First-principles data

When LiI (110) grown on CsS (011), fit 3 is calculated with r2SCAN+rVV10 with HSE06 band edges, the valence offset (film less substrate) is -2.52 eV and the conduction offset (film less substrate) is -0.257 eV. We ran r2SCAN+rVV10 with HSE06 band edges on Li2Se (111) grown on InP (111)A, fit 3 and found that its valence offset (film less substrate) is -1.11 eV and its conduction offset (film less substrate) is 1.18 eV. We ran r²SCAN on the AlGaAs2 (001)/NiSi interface and found that its interface energy is 1.45 J/m². When a film of amorphous CaTiO3 on 4H-SiC is calculated with r2SCAN with hybrid band edges (remark: a learned potential made the glass; this method failed a lab check: barrier for electrons), the electron barrier is -0.141 eV. We ran r2SCAN+rVV10 with HSE06 band edges on P42/nmc HfO2(100) on C2/c GdNbO4(010) (remark: 4f levels left out) and found that its valence offset (film less substrate) is 0.908 eV and its conduction offset (film less substrate) is 2.03 eV. We ran r2SCAN+rVV10 with HSE06 band edges on a ZrSe2/Mo0.5W0.5S2 heterobilayer and found that its electron barrier from the lower sheet into the upper is -0.896 eV. When the Ba2PbO4 (001)/InP (100) interface is calculated with r2SCAN+rVV10, the work of separation is 1.01 J/m², the shortest distance across is 2.14 Å and the interface dipole is -2.35 eV. When monolayer GeS on NiTe2 is calculated with r2SCAN+rVV10 with HSE06 band edges (remark: this method failed a lab check: a barrier's change between two contacts, against spectra), the electron barrier is 1.34 eV and the hole barrier is 1.05 eV.